DFT results

According to r2SCAN meta-GGA, monoclinic AgCo4Ni3 [C2/m] has an average Ag-site bond length (12 nearest neighbors) of 2.591 angstrom.
According to r2SCAN meta-GGA, monoclinic Pt2NiAg3 [C2/m] has an average Ag-site bond length (12 nearest neighbors) of 2.788 angstrom.
At the GGA-PBEsol level, monoclinic Ag2CuIn2 [C2/m] shows an average Ag-site bond length (12 nearest neighbors) of 2.958 angstrom.
At the GGA-PBEsol level, monoclinic AgCu5 [P2/m] shows an average Ag-site bond length (12 nearest neighbors) of 2.623 angstrom.
According to r2SCAN meta-GGA, AgNi3Sn3 [Cm] has an average Ag-site bond length (12 nearest neighbors) of 2.977 angstrom.